formula & symmetry & method & remark & result \\
\hline
Cu$_{2}$CaBa$_{2}$Tl$_{2}$O$_{8}$ & I4/mmm & r2SCAN+U & - & magnetic moment 0.0 μ_B/atom \\
Ta$_{5}$Sb & Cmmm & r2SCAN & elastically unstable & D$_{calc}$ 15.4 g/cc \\
Ru$_{2}$BaC$_{2}$ & Fddd & r2SCAN & - & volume-normalised absorption cross-section of a small spherical particle in water over 400–700 nm 12 μm²/μm³; volume-normalised absorption cross-section of a small spherical particle in water over 700–1350 nm 4.5 μm²/μm³ \\
CeLi$_{2}$I$_{6}$ & P-31m & r2SCAN with spin–orbit coupling & - & VB spin splitting 0.00 meV; valence-band spin-splitting constant 0.00 eV Å; conduction-band spin splitting 0.00 meV; conduction-band spin-splitting coefficient α 0.00 eV Å \\
Zr$_{4}$C$_{3}$As & P6$_{3}$/mmc & r2SCAN & - & CIELAB lightness 70; a* (CIELAB colour) -1; b* -2; chroma C* 2 \\
AuSr$_{3}$Ba$_{4}$ & P4/mmm & r2SCAN & - & volume per atom 53 Å3/atom \\
AuCo$_{2}$Hf$_{3}$ & P4/mmm & r2SCAN & - & magnetic moment 0.0 μ_B/atom \\
C$_{18}$H$_{12}$N$_{2}$O$_{4}$Zn & P-1 & r2SCAN+rVV10 & - & 2p orbital population per N atom (occupied states) 3.6; occupied N 2p band centre relative to the VBM -4.40 eV; 1s orbital population per H atom (occupied states) 0.7; occupied H 1s band centre relative to the VBM -5.82 eV; 3d orbital population per Zn atom (occupied states) 10; occupied Zn 3d band centre relative to the VBM -3.92 eV \\